First-principles data

MnPd5As in P4/mmm, Pb-for-As substitution, 1 of 4 replaced by HISS -> electronic DOS in a window of about ±0.4 eV centered on the Fermi energy 0.234 states/eV per atom, spin polarization near the Fermi level 10.93 %, cell spin magnetic moment 18.76 Bohr magnetons, maximum atom-resolved spin moment 4.610 Bohr magnetons
TaSn3S4Se4 in P2/m, As-for-S substitution (next to 2 Sn and 1 Ta), 1 of 8 replaced by HISS -> electronic DOS in a window of about ±0.4 eV centered on the Fermi energy 0.095 states/eV per atom
CoNi7Si2Ge2 in Pm by optB88-vdW -> electronic DOS in a window of about ±0.4 eV centered on the Fermi energy 0.450 states/eV per atom
Cu2Ti3CrS8 in R-3m, N substituting for S (next to 1 Cu and 3 Ti), 1 in 16 by r²SCAN+rVV10 (remark: not the ground state) -> electronic DOS in a window of about ±0.4 eV centered on the Fermi energy 0.271 states/eV per atom, maximum atom-resolved spin moment 2.774 Bohr magnetons
TaSi2 (tantalum disilicide) in P3112, Pd-for-Ta substitution, 1 of 9 replaced by DFT-r2SCAN -> electronic DOS in a window of about ±0.4 eV centered on the Fermi energy 0.284 states/eV per atom
Sc2Al in P63/mmc by DFT (LDA) -> electronic DOS in a window of about ±0.4 eV centered on the Fermi energy 1.175 states/eV per atom
Ti2Ni2Ag in P4/mbm, Ta-for-Ti substitution, 1 of 12 replaced by DFT-r2SCAN -> electronic DOS in a window of about ±0.4 eV centered on the Fermi energy 0.753 states/eV per atom
Sc4Sn3 in I-43d, neutral Sn vacancy, 28-atom cell by DFT-r2SCAN -> electronic DOS in a window of about ±0.4 eV centered on the Fermi energy 0.832 states/eV per atom
TiCrIr6 in P4/mmm, Ru substituting for Ir (site 2 of 2), 1 in 24 by DFT-PBEsol -> electronic DOS in a window of about ±0.4 eV centered on the Fermi energy 0.755 states/eV per atom, spin polarization near the Fermi level 9.04 %
CsUHfTe5 in Pmma by DFT-r2SCAN -> electronic DOS in a window of about ±0.4 eV centered on the Fermi energy 0.495 states/eV per atom, spin polarization near the Fermi level 51.87 %, maximum atom-resolved spin moment 2.293 Bohr magnetons
ZrSnTe4 in Imma by r²SCAN+SOC -> electronic DOS in a window of about ±0.4 eV centered on the Fermi energy 0.408 states/eV per atom
Sn3Si5 in P3m1, neutral missing Sn atom (next to 1 Si and 3 Sn), 32 atoms per supercell by DFT-r2SCAN -> electronic DOS in a window of about ±0.4 eV centered on the Fermi energy 0.228 states/eV per atom